Computed values

compound & space group & case & method & remark & result \\
\hline
reaction of In(CH₃)₃ with SiH₄ to form In(SiH₃)(CH₃)₂ and CH₄ in the gas phase & - & - & CCSD(T)//ωB97X-D3(BJ) & not checked against measurements; its basis overbinds saddles with such heavy atoms, so the barrier is probably too low & enthalpy barrier at 298 K with respect to the free reactants on the singlet potential energy surface 147.6 kJ/mol \\
BiBa₂ & I4/mmm, #139 & cell and coordinates from the r²SCAN meta-GGA & r²SCAN & without dispersion, so weakly bound layers or chains may lie too far apart & specific Sharvin conductance, (001) plane 0.0315 ×10¹⁵ S/m²; specific Sharvin conductance, (100) plane 0.169 ×10¹⁵ S/m²; specific Sharvin conductance, (110) plane 0.153 ×10¹⁵ S/m²; specific Sharvin conductance, (101) plane 0.163 ×10¹⁵ S/m²; specific Sharvin conductance, (111) plane 0.151 ×10¹⁵ S/m² \\
gaseous InCl2⁺ & - & singlet, cation of: indium dichloride & ωB97X-D3(BJ) & - & harmonic vibrational frequency of mode 1 of 4 (ascending order) 96 1/cm; harmonic vibrational frequency of mode 2 of 4 (ascending order) 97 1/cm; harmonic vibrational frequency of mode 3 of 4 (ascending order) 402 1/cm; harmonic vibrational frequency of mode 4 of 4 (ascending order) 519 1/cm \\
an isolated pair of neutral Tc and Cd atoms & - & lowest electronic state found, relative to the separate atoms & scalar-relativistic CCSD(T) & not checked against measurements & pair interaction energy at an interatomic distance of 1.6 Å 20.52 eV; pair interaction energy at an interatomic distance of 1.8 Å 9.279 eV; pair interaction energy at an interatomic distance of 2 Å 4.207 eV; pair interaction energy at an interatomic distance of 2.2 Å 1.699 eV; pair interaction energy at an interatomic distance of 2.4 Å 0.604 eV; pair interaction energy at an interatomic distance of 2.6 Å 0.199 eV \\
an interstitial N2 molecule in amorphous InGaZnO4 & - & at a site beside a void where it rests at charge 0 as an N2 molecule, with N bonded to In at 2.54 Å, and N bonded to no metal, Fermi level at the conduction band minimum, against N2 gas & HSE06 & a learned potential made the glass; not checked against measurements; without dispersion; one site in one model & energy required to form the defect in charge state 0 1.60 eV \\
ferroelectric t-PbTiO₃(001) (P4mm) between (001)-oriented rhodium plates with no voltage across them & - & 17 cation planes thick, ending in TiO2, fcc Rh strained to fit the film, abrupt single-domain model & r2SCAN+rVV10 & not checked against measurements; carriers spilled into the film in r2SCAN+rVV10, so barriers and fields reflect a pinned band edge, not the interface & out-of-plane polarization at the film center normalized to the bulk value 81 % \\
SiO₂ on pseudomorphic Si₀.₇₅Ge₀.₂₅(001) with the in-plane lattice constant of Si & - & Si dangling bond (backed by two Si and one Ge, a centre of the Pb family) near the interface, 0.9 Å into the Si0.75Ge0.25 from interface 1, total charge 0, reaction: Si-H + H′2 → Si-H′ + HH′ & r²SCAN & one path at one site in one model; only H's modes are counted; the same calculation in HSE06 missed its lab check & zero-point energy contribution to the forward reaction barrier for hydrogen (¹H) -0.036 eV; ZPE correction to the forward barrier (D) -0.026 eV; zero-point correction to the reverse barrier with hydrogen -0.045 eV; zero-point shift of the backward barrier, ²H -0.032 eV; ZPE correction to the reaction energy (H) 0.009 eV; ZPE correction to ΔE_rxn with D in place of H 0.006 eV \\
dissociative ionization of gaseous Ga(OAc)₃ by electron impact to give Ga(OAc)₂, rearranged OAc⁺ and 2 outgoing electrons & - & - & ωB97M-V//ωB97X-D3(BJ) & not checked against measurements & thermochemical threshold Eth(0 K) 12.27 eV \\
Al(acac)(CH₃)₂* on Mo(110) & - & acac: acetylacetonate & detailed balance with unit sticking on optB88-vdW//rev-vdW-DF2 & the same calculation in rev-vdW-DF2 missed its lab check on binding energies; some starts fell apart, so it may be short-lived & log10 of the desorption rate constant in s⁻¹ at 200 °C -10.7; log10 of the desorption rate constant in s⁻¹ at 300 °C -5.2; log10 of the desorption rate constant in s⁻¹ at 400 °C -1.4 \\
gas-phase reaction MoO2I2 + SiH4 → MoO2HI + SiH3I & - & - & transition-state theory on r2SCAN-D4//PBE0-D3(BJ) & not checked against measurements & log10 of the pseudo-first-order rate coefficient (s⁻¹) at 200 °C under 100 Pa of the co-reactant -9.4; log10 of the pseudo-first-order rate coefficient (s⁻¹) at 300 °C under 100 Pa of the co-reactant -7.2; log10 of the pseudo-first-order rate coefficient (s⁻¹) at 400 °C under 100 Pa of the co-reactant -5.7 \\
Zr on Mo's site in free-standing monolayer 2H-MoSe2 & - & - & r2SCAN+rVV10 & such values missed their lab check & (0/+) defect level above the top of the valence band -0.15 eV; (0/+) defect level below the bottom of the conduction band 1.72 eV; (+1/0) charge transition level relative to the vacuum level -5.73 eV; (-/0) defect level above the top of the valence band 0.60 eV; (-/0) defect level below the bottom of the conduction band 0.97 eV; (0/-1) charge transition level relative to the vacuum level -4.98 eV \\
thermal ALD of RhSi on silicon-terminated RhSi(011) (MnP structure type, b < a < c) with Rh(CH₂CHCH₂)₃ as the precursor followed by SiH₂I₂ as the co-reactant & - & doses: 10 Pa for 2 s then 100 Pa for 10 s, with 5 s purges & a mean-field microkinetic model on RPBE//rev-vdW-DF2 (worse than guessing on published processes) & this model missed its lab check; growth from the precursor alone may be false; the precursor already loosens a ligand as it lands; the model has no sink for the precursor's carbon, so any that stays limits growth; self-limited growth, with solid C favoured & net areal density of Rh atoms added per cycle at 300 °C 0.16 atoms/nm²; net areal density of Si atoms added per cycle at 300 °C 0.16 atoms/nm² \\
rutile cell of 16 TiO₂ formula units with 2 Ti replaced with Al and 1 O atom removed & - & lowest arrangement found, (100) film at 0% biaxial strain, space group Fmm2, the ideal rutile cell's axes & r2SCAN+rVV10 & not checked against measurements; functionals give different space groups & lattice parameter along the a axis 4.569 Å; unit-cell dimension b 4.568 Å; lattice constant c 2.941 Å; V/Z 30.68 Å3; maximum lattice angle deviation from 90° 1.1 degrees \\
Cu on B's site in free-standing monolayer h-BN & - & - & HSE06 & depends on the cell's size; not checked against measurements & formation energy when neutral (from fcc Cu and α-B) 7.79 eV \\
the gas-phase dissociative electron attachment e⁻ + NiClBr → NiBr⁻ + Cl & - & - & CCSD(T)//ωB97X-D3(BJ) & not checked against measurements; a ground state's spin is unsure & thermochemical threshold Eth(0 K) 2.42 eV \\
O vacancy with added N near the interface of monoclinic HfO2(001) on amorphous SiO2 & - & within monoclinic HfO₂, 0.2 Å away from interface no. 1 & HSE06 & one site in one model; not checked against measurements & binding energy Eb referenced to an isolated N atom, positive for a bound state, with the defect charge unchanged at 0 5.38 eV; binding energy Eb referenced to an isolated N atom, positive for a bound state, with the defect charge unchanged at -1 8.54 eV; binding energy (positive if bound) relative to a free N atom (Fermi level at the CBM of monoclinic HfO2) 8.43 eV \\
hydroxylated α-Al2O3(0001), with 15.3 bridging OH per nm² & - & reaction O-H* + SiMe3Cl → O-SiMe3* + HCl (first ligand exchange), 1.37 nm² cell & transition-state theory on HSE06-D3(BJ)//r2SCAN+rVV10 & r2SCAN+rVV10 missed its lab check on barriers; a lower path may exist & log10 of the rate coefficient in s⁻¹ for crossing the barrier out of the adsorbed state at 100 °C -10.6; log10 of the rate coefficient in s⁻¹ for crossing the barrier out of the adsorbed state at 200 °C -5.6; log10 of the rate coefficient in s⁻¹ for crossing the barrier out of the adsorbed state at 300 °C -2.3; log10 of the rate coefficient in s⁻¹ for crossing the barrier out of the adsorbed state at 400 °C -0.1 \\
amorphous phase of In-Ga-Zn-O with 1:2:1 cation stoichiometry & - & Ga atom (neighbours O at 1.79, 1.80, 1.85 and 1.89 Å; nearest metal Ga at 2.90 Å; 2.4 Å from the defect) at interstitial H (charge +1; as a hydroxyl; nearest metals Ga at 2.4 Å, In at 2.6 Å, In at 2.7 Å, In at 2.9 Å and In at 3.0 Å) & r²SCAN & such values missed their lab check; a learned potential made the glass & NQCC C_Q for Ga-71 19.1 MHz; EFG asymmetry parameter η 0.35 \\
4H-SiC & - & gallium replacing carbon, 4H, hexagonal carbon site, -1 charge state, defect density 1e20 cm⁻³, electron-phonon scattering neglected, isotropic average & HSE06 (partly with r2SCAN force constants) + T-matrix and Boltzmann transport & the same calculation in r2SCAN missed its lab check on dopants that give free carriers; the defect's scattering is probably a little low & κL at 200 K 293 W/mK; κL at 400 K 134 W/mK; κL at 600 K 92.7 W/mK \\
bimolecular gas-phase abstraction step CH₃ + MoO₂Br₂ → CH₃Br + MoO₂Br & - & - & transition-state theory with Eckart tunneling on PW6B95-D3(BJ)//ωB97X-D3(BJ) & not checked against measurements & log10 of the high-pressure-limit rate constant (cm³ molecule⁻¹ s⁻¹) at 100 °C -17.2; log10 of the high-pressure-limit rate constant (cm³ molecule⁻¹ s⁻¹) at 200 °C -16.3; log10 of the high-pressure-limit rate constant (cm³ molecule⁻¹ s⁻¹) at 300 °C -15.7; log10 of the high-pressure-limit rate constant (cm³ molecule⁻¹ s⁻¹) at 400 °C -15.2 \\
thermal ALD of CoSi on Co/Si-terminated CoSi(100) from CoH(PF3)4, then SiCl4, then H2 & - & doses: 10 Pa for 2 s then 100 Pa for 10 s then 100 Pa for 10 s, with 5 s purges & a mean-field microkinetic model on rev-vdW-DF2 (worse than guessing on published processes) & this model missed its lab check; growth from the precursor alone may be false; no growth of CoSi; that may be false, as this functional puts deposition too far uphill; not yet steady & net areal density of Co atoms added per cycle at 200 °C 0.00 atoms/nm²; net areal density of Si atoms added per cycle at 200 °C 0.00 atoms/nm²; net areal density of Co atoms added per cycle at 300 °C 0.00 atoms/nm²; net areal density of Si atoms added per cycle at 300 °C 0.024 atoms/nm² \\
free pair of neutral strontium and cadmium atoms & - & lowest-lying state found, classical elastic scattering, repulsive part of the interaction, vs. relative kinetic energy & scalar-relativistic ωB97M-V & not checked against measurements & momentum transfer cross-section σmt at a collision energy of 100 eV 5.07 Å²; momentum transfer cross-section σmt at a collision energy of 300 eV 3.16 Å²; momentum transfer cross-section σmt at a collision energy of 1000 eV 1.79 Å²; momentum transfer cross-section σmt at a collision energy of 3000 eV 0.940 Å² \\
dissociative electron ionisation of isolated W(CO)₂(N₂) (products: W(CO)₂, N₂⁺, 2 e⁻) & - & - & r2SCAN-D4//ωB97X-D3(BJ) & not checked against measurements & thermochemical threshold Eth(0 K) 17.20 eV \\
alpha-quartz SiO₂ & P3₂21, #154 & carbon-magnesium pair (C_{Si}–Mg_{Si}), charge -1, C1 symmetry, local vibrational mode: the highest of 2, mainly a stretch of O-C & HSE06 at r2SCAN's lattice & its lab check passed, but had no case like this & harmonic frequency ω 1785 1/cm \\